{"compound": "Yb2LuBiO6", "space_group": "P2_1/c", "method": "DFT (r2SCAN)", "Yb 5d electron count per atom (filled states)": 1.1, "VBM-referenced center of mass of the occupied Yb 5d partial DOS [eV]": -3.53, "Yb 4f electron count per atom (filled states)": 13.1, "VBM-referenced center of mass of the occupied Yb 4f partial DOS [eV]": -1.80, "Lu 5d electron count per atom (filled states)": 1.2, "VBM-referenced center of mass of the occupied Lu 5d partial DOS [eV]": -3.39}
{"compound": "BiGa2Te4", "space_group": "I4/m", "method": "r2SCAN+rVV10", "Ga 4p electron count per atom (filled states)": 1.9, "Te 5s electron count per atom (filled states)": 1.8, "VBM-referenced center of mass of the occupied Te 5s partial DOS [eV]": -10.61, "Te 5p electron count per atom (filled states)": 4.3, "VBM-referenced center of mass of the occupied Te 5p partial DOS [eV]": -2.20}
{"compound": "LiBaUN3", "space_group": "P21/m", "method": "DFT (r2SCAN)", "Ba 5p electron count per atom (filled states)": 5.9, "VBM-referenced center of mass of the occupied Ba 5p partial DOS [eV]": -12.71, "U 6d electron count per atom (filled states)": 2.1, "VBM-referenced center of mass of the occupied U 6d partial DOS [eV]": -3.03, "U 5f electron count per atom (filled states)": 2.7, "VBM-referenced center of mass of the occupied U 5f partial DOS [eV]": -1.64}
{"compound": "Ba3Ti4Ta4O21", "space_group": "C2/c", "method": "DFT (r2SCAN)", "Ba 5p electron count per atom (filled states)": 5.9, "VBM-referenced center of mass of the occupied Ba 5p partial DOS [eV]": -10.35, "Ti 3d electron count per atom (filled states)": 1.9, "VBM-referenced center of mass of the occupied Ti 3d partial DOS [eV]": -3.15, "Ta 5d electron count per atom (filled states)": 2.3, "VBM-referenced center of mass of the occupied Ta 5d partial DOS [eV]": -3.71}
{"compound": "CsUO2(SeO3)Cl", "space_group": "P2_1/c", "method": "DFT (r2SCAN)", "Se 4p electron count per atom (filled states)": 2.1, "VBM-referenced center of mass of the occupied Se 4p partial DOS [eV]": -4.57, "Cl 3p electron count per atom (filled states)": 5.5, "VBM-referenced center of mass of the occupied Cl 3p partial DOS [eV]": -0.80, "O 2p electron count per atom (filled states)": 4.6, "VBM-referenced center of mass of the occupied O 2p partial DOS [eV]": -2.38}
{"compound": "InGeWO6", "space_group": "P42nm", "method": "r2SCAN+U", "In 5s electron count per atom (filled states)": 0.5, "VBM-referenced center of mass of the occupied In 5s partial DOS [eV]": -6.15, "In 5p electron count per atom (filled states)": 0.7, "VBM-referenced center of mass of the occupied In 5p partial DOS [eV]": -4.69, "Ge 4s electron count per atom (filled states)": 0.6, "VBM-referenced center of mass of the occupied Ge 4s partial DOS [eV]": -8.64}
{"compound": "Pd8Cu2Ge", "space_group": "C2/m", "method": "DFT (r2SCAN)", "Pd 4d electron count per atom (filled states)": 9.4, "centroid of the occupied Pd 4d PDOS (E_F = 0) [eV]": -2.61, "Cu 3d electron count per atom (filled states)": 9.8, "centroid of the occupied Cu 3d PDOS (E_F = 0) [eV]": -1.99, "Ge 4s electron count per atom (filled states)": 1.4, "centroid of the occupied Ge 4s PDOS (E_F = 0) [eV]": -9.20}
{"compound": "Li2UBr6", "space_group": "C2/m", "method": "r2SCAN+U", "U 6d electron count per atom (filled states)": 2.2, "U 5f electron count per atom (filled states)": 2.8, "VBM-referenced center of mass of the occupied U 5f partial DOS [eV]": -0.73, "Br 4p electron count per atom (filled states)": 5.4, "VBM-referenced center of mass of the occupied Br 4p partial DOS [eV]": -1.87}
{"compound": "RaPdF4", "space_group": "Cmc2_1", "method": "DFT (r2SCAN)", "Pd 4d electron count per atom (filled states)": 8.3, "VBM-referenced center of mass of the occupied Pd 4d partial DOS [eV]": -1.77, "F 2p electron count per atom (filled states)": 5.7, "VBM-referenced center of mass of the occupied F 2p partial DOS [eV]": -3.68}
{"compound": "WPt8", "space_group": "I4/mmm", "method": "DFT (r2SCAN)", "W 5d electron count per atom (filled states)": 4.7, "centroid of the occupied W 5d PDOS (E_F = 0) [eV]": -4.30, "Pt 5d electron count per atom (filled states)": 8.9, "centroid of the occupied Pt 5d PDOS (E_F = 0) [eV]": -3.74}
{"compound": "Cs4HCl2F", "space_group": "P2/m", "method": "r2SCAN+rVV10", "F 2p electron count per atom (filled states)": 5.9, "VBM-referenced center of mass of the occupied F 2p partial DOS [eV]": -2.85}
{"compound": "LiAsTeO6", "space_group": "P-31c", "method": "DFT (r2SCAN)", "As 4s electron count per atom (filled states)": 0.7, "VBM-referenced center of mass of the occupied As 4s partial DOS [eV]": -9.28, "As 4p electron count per atom (filled states)": 1.2, "VBM-referenced center of mass of the occupied As 4p partial DOS [eV]": -5.12, "Te 5s electron count per atom (filled states)": 0.8, "VBM-referenced center of mass of the occupied Te 5s partial DOS [eV]": -9.47}
{"compound": "Ba3Zn9Ga2", "space_group": "Immm", "method": "DFT (r2SCAN)", "Ba 5p electron count per atom (filled states)": 6.0, "centroid of the occupied Ba 5p PDOS (E_F = 0) [eV]": -13.89, "Zn 3d electron count per atom (filled states)": 10, "centroid of the occupied Zn 3d PDOS (E_F = 0) [eV]": -7.46, "Ga 4s electron count per atom (filled states)": 1.6, "centroid of the occupied Ga 4s PDOS (E_F = 0) [eV]": -6.10}
{"compound": "Y4Pt9Al24", "space_group": "P-1", "method": "DFT (r2SCAN)", "Y 4d electron count per atom (filled states)": 2.4, "centroid of the occupied Y 4d PDOS (E_F = 0) [eV]": -2.52, "Pt 5d electron count per atom (filled states)": 9.0, "centroid of the occupied Pt 5d PDOS (E_F = 0) [eV]": -4.60, "Al 3p electron count per atom (filled states)": 2.2, "centroid of the occupied Al 3p PDOS (E_F = 0) [eV]": -3.81}
{"compound": "TlY(SeO4)2", "space_group": "C2/m", "method": "DFT (r2SCAN)", "Se 4p electron count per atom (filled states)": 1.4, "VBM-referenced center of mass of the occupied Se 4p partial DOS [eV]": -5.36, "O 2p electron count per atom (filled states)": 4.9, "VBM-referenced center of mass of the occupied O 2p partial DOS [eV]": -2.19}
{"compound": "Ir8PdZnB6", "space_group": "Pmmm", "method": "DFT (r2SCAN)", "Ir 5d electron count per atom (filled states)": 7.9, "centroid of the occupied Ir 5d PDOS (E_F = 0) [eV]": -3.90, "Pd 4d electron count per atom (filled states)": 9.3, "centroid of the occupied Pd 4d PDOS (E_F = 0) [eV]": -2.73, "Zn 3d electron count per atom (filled states)": 10, "centroid of the occupied Zn 3d PDOS (E_F = 0) [eV]": -7.59}
{"compound": "Li3Ac2InPb4", "space_group": "P-4m2", "method": "DFT (r2SCAN)", "Ac 6d electron count per atom (filled states)": 2.1, "centroid of the occupied Ac 6d PDOS (E_F = 0) [eV]": -2.31, "Ac 5f electron count per atom (filled states)": 0.4, "centroid of the occupied Ac 5f PDOS (E_F = 0) [eV]": -2.95, "In 5s electron count per atom (filled states)": 1.1, "centroid of the occupied In 5s PDOS (E_F = 0) [eV]": -6.04}
{"compound": "Ba2SrZn2Ge2", "space_group": "R-3m", "method": "r2SCAN+rVV10", "Ba 5p electron count per atom (filled states)": 6.0, "centroid of the occupied Ba 5p PDOS (E_F = 0) [eV]": -14.34, "Zn 3d electron count per atom (filled states)": 10, "centroid of the occupied Zn 3d PDOS (E_F = 0) [eV]": -7.57, "Ge 4s electron count per atom (filled states)": 1.7, "centroid of the occupied Ge 4s PDOS (E_F = 0) [eV]": -8.44}
{"compound": "YScRh", "space_group": "P-62m", "method": "DFT (r2SCAN)", "Y 4d electron count per atom (filled states)": 2.0, "centroid of the occupied Y 4d PDOS (E_F = 0) [eV]": -1.94, "Sc 3d electron count per atom (filled states)": 1.8, "centroid of the occupied Sc 3d PDOS (E_F = 0) [eV]": -1.80, "Rh 4d electron count per atom (filled states)": 8.4, "centroid of the occupied Rh 4d PDOS (E_F = 0) [eV]": -2.62}
{"compound": "Sc4Ti2Ge3C3", "space_group": "C2/c", "method": "DFT (r2SCAN)", "Sc 3d electron count per atom (filled states)": 1.8, "Ti 3d electron count per atom (filled states)": 2.8, "centroid of the occupied Ti 3d PDOS (E_F = 0) [eV]": -2.47, "Ge 4s electron count per atom (filled states)": 1.5, "centroid of the occupied Ge 4s PDOS (E_F = 0) [eV]": -8.39, "Ge 4p electron count per atom (filled states)": 3.0}
{"compound": "LaTe2", "space_group": "Immm", "method": "r2SCAN+rVV10", "La 5d electron count per atom (filled states)": 1.9, "La 4f electron count per atom (filled states)": 0.2, "VBM-referenced center of mass of the occupied La 4f partial DOS [eV]": -1.04, "Te 5s electron count per atom (filled states)": 1.7, "VBM-referenced center of mass of the occupied Te 5s partial DOS [eV]": -10.38, "Te 5p electron count per atom (filled states)": 4.4}
{"compound": "YNiCuIn", "space_group": "F-43m", "method": "DFT (r2SCAN)", "In 5s electron count per atom (filled states)": 1.2, "centroid of the occupied In 5s PDOS (E_F = 0) [eV]": -6.21, "In 5p electron count per atom (filled states)": 2.6, "centroid of the occupied In 5p PDOS (E_F = 0) [eV]": -2.66}
{"compound": "Fr3PoF8", "space_group": "I-42m", "method": "DFT (r2SCAN)", "Po 6p electron count per atom (filled states)": 1.2, "centroid of the occupied Po 6p PDOS (E_F = 0) [eV]": -5.00, "F 2p electron count per atom (filled states)": 5.7, "centroid of the occupied F 2p PDOS (E_F = 0) [eV]": -2.54}
{"compound": "TiV3Ga2", "space_group": "C2/m", "method": "DFT (r2SCAN)", "Ga 4p electron count per atom (filled states)": 2.6, "centroid of the occupied Ga 4p PDOS (E_F = 0) [eV]": -2.98}
{"compound": "CuTiTe2", "space_group": "P2_1/m", "method": "DFT (r2SCAN)", "Te 5p electron count per atom (filled states)": 4.6, "centroid of the occupied Te 5p PDOS (E_F = 0) [eV]": -3.36}
{"compound": "Sr2CuAu3As4", "space_group": "P-4m2", "method": "DFT (r2SCAN)", "Cu 3d electron count per atom (filled states)": 9.8, "centroid of the occupied Cu 3d PDOS (E_F = 0) [eV]": -2.73, "Au 5d electron count per atom (filled states)": 9.6, "centroid of the occupied Au 5d PDOS (E_F = 0) [eV]": -5.11, "As 4s electron count per atom (filled states)": 1.8, "centroid of the occupied As 4s PDOS (E_F = 0) [eV]": -11.18}
{"compound": "Ba6AgSe2I3", "space_group": "C2/m", "method": "r2SCAN+rVV10", "Ag 4d electron count per atom (filled states)": 9.9, "centroid of the occupied Ag 4d PDOS (E_F = 0) [eV]": -4.96, "Ba 5p electron count per atom (filled states)": 6.0, "centroid of the occupied Ba 5p PDOS (E_F = 0) [eV]": -14.81, "Se 4p electron count per atom (filled states)": 5.4, "centroid of the occupied Se 4p PDOS (E_F = 0) [eV]": -3.73}
{"compound": "C31H26N2O4S2", "space_group": "P1", "method": "r2SCAN+rVV10", "C 2p electron count per atom (filled states)": 2.7, "VBM-referenced center of mass of the occupied C 2p partial DOS [eV]": -5.33, "H 1s electron count per atom (filled states)": 0.7, "VBM-referenced center of mass of the occupied H 1s partial DOS [eV]": -5.73, "O 2p electron count per atom (filled states)": 4.5, "VBM-referenced center of mass of the occupied O 2p partial DOS [eV]": -4.46}
{"compound": "BaGdO3", "space_group": "R-3c", "method": "DFT (r2SCAN)", "O 2p electron count per atom (filled states)": 4.9, "centroid of the occupied O 2p PDOS (E_F = 0) [eV]": -1.56}
{"compound": "Ni9Pt2Cu", "space_group": "P4/mmm", "method": "DFT (r2SCAN)", "Ni 3d electron count per atom (filled states)": 8.8, "centroid of the occupied Ni 3d PDOS (E_F = 0) [eV]": -2.15, "Pt 5d electron count per atom (filled states)": 9.0, "centroid of the occupied Pt 5d PDOS (E_F = 0) [eV]": -4.07, "Cu 3d electron count per atom (filled states)": 9.7, "centroid of the occupied Cu 3d PDOS (E_F = 0) [eV]": -3.03}
{"compound": "C2H10CeCl3O3", "space_group": "P-1", "method": "r2SCAN+rVV10", "Ce 5d electron count per atom (filled states)": 1.2, "VBM-referenced center of mass of the occupied Ce 5d partial DOS [eV]": -4.70, "Ce 4f electron count per atom (filled states)": 1.2, "VBM-referenced center of mass of the occupied Ce 4f partial DOS [eV]": -0.30, "H 1s electron count per atom (filled states)": 0.5, "VBM-referenced center of mass of the occupied H 1s partial DOS [eV]": -6.85}
{"compound": "NaErO2", "space_group": "C2/c", "method": "DFT (r2SCAN)", "Er 5d electron count per atom (filled states)": 1.3, "VBM-referenced center of mass of the occupied Er 5d partial DOS [eV]": -1.84, "O 2p electron count per atom (filled states)": 5.0, "VBM-referenced center of mass of the occupied O 2p partial DOS [eV]": -1.22}